| Compound | Case | Method | Remark | Shortest distance from the molecule's H to the surface's Ti [angstrom] | Bader net charge of the adsorbate [e] |
|---|---|---|---|---|---|
| bare TiN(100) | H2 adsorbed on a full inhibitor layer of (dimethylamino)dimethyl(octyl)silane (bound by SiMe2(nOct)(NMe2) → SiC12H28N* + ½ H2; 1.1 per nm²), 1.78 nm² cell | r2SCAN+rVV10 | the reference surface relaxed to a lower form | 2.15 | -0.02 |